bilayer of H-MoSeTe (Te-Mo-Se from the bottom) on H-MoSeTe (Se-Mo-Te from the bottom) sliding from AbA BcB to AbA CaC stacking, sites lettered from the bottom, anions in capitals
functional: r2SCAN+rVV10
remark: not checked against measurements
shear domain-wall energy per unit length in the FK model: 0.795 eV/nm
γ$_{DW}$ (tensile, Frenkel-Kontorova): 1.272 eV/nm
tensile domain-wall width w from the Frenkel-Kontorova (FK) model: 6.67 nm

a-Al$_{2}$O$_{3}$ with OH coverage of 7.2 nm⁻², O atom (bonded to S) of intact adsorbed MeSO3H, coverage 0.90 per nm²
functional: PBEsol ΔSCF on r2SCAN+rVV10 geometries
remark: not checked against measurements; one small patch, and a learned potential made the glass; the surface is metastable, as it has a lower form; at best metastable, as a reacted form is lower
core-level O 1s binding-energy shift (relative to O bonded to S in gaseous MeSO3H, 1.43 Å from its heavy neighbour): -0.87 eV